Calculated properties

AlB2-type chromium diboride, (10-11) slab, film thickness 5.8 Å | TM | magnetic moment 0.1 μB/atom
RuCo2Al (Fm-3m, #225), (110) slab, film thickness 4.1 Å | HSE06 hybrid DFT | magnetic moment 1.2 μB/atom
Sm2SbO2 (I4/mmm, #139), (101) slab, film thickness 3.7 Å | DFT (PBEsol) | magnetic moment 2.0 μB/atom
NiBi2O6 (P42/mnm, #136), (001) slab, film thickness 19.5 Å | DFT (PBEsol) | magnetic moment 0.1 μB/atom
Ru3Rh3Co (R3m, #160), (11-20) slab, film thickness 4.0 Å | SOGGA | magnetic moment 0.3 μB/atom
BaCoAuP (P4/nmm, #129), (100) slab, film thickness 3.8 Å | HSE06 hybrid DFT (remark: doubtful: a missing or small moment may come from starting with too little spin, or none) | magnetic moment 0.0 μB/atom
CsRb3Gd4Se8 (R-3m, #166) | HISS | magnetic moment 1.8 μB/atom
Zr2VCN2 (Imm2, #44), (010) slab, film thickness 6.7 Å | AM05 | magnetic moment 0.0 μB/atom
V8Au (I4/mmm, #139), (100) slab, film thickness 8.9 Å | DFT (PBEsol) | magnetic moment 0.3 μB/atom
FePtCu2 (P4mm, #99), (110) slab, film thickness 9.5 Å | v2-sregTM | magnetic moment 0.8 μB/atom
Mg13Mn (C2/m, #12) | HSE06 hybrid DFT (remark: not the ground state) | magnetic moment 0.3 μB/atom
FeAs4 (C2/m, #12), (010) slab, film thickness 11.2 Å | HSE12s | magnetic moment 0.3 μB/atom